First-principles data

DFT-r2SCAN run on InZn2 (space group I4/mmm) finished: heat of formation = 0.12 eV per atom
PBEsol+D3 run on BaSr2Cd2O5 (space group C2/m) (remark: doubtful: it includes the strain energy of another functional's geometry) finished: heat of formation = -2.07 eV per atom
DFT-HSE06 run on Sr2CaSbBr2Cl (space group P4/mmm) finished: heat of formation = -1.98 eV per atom
optPBE-vdW run on Zr3ZnAl2 (space group P4/mmm) finished: heat of formation = -0.39 eV per atom
PET-OMat-S (machine-learned potential) run on MgZrNi2 (space group Fm-3m) finished: heat of formation = -0.35 eV per atom
rVV10 run on AlBrI2 (space group P-1) finished: heat of formation = -1.12 eV per atom
TM run on In5N2P2As (space group R3m) (remark: doubtful: it includes the strain energy of another functional's geometry) finished: heat of formation = 0.08 eV per atom
DFT-r2SCAN run on BaScAgTe3 (space group Cmcm) finished: heat of formation = -1.35 eV per atom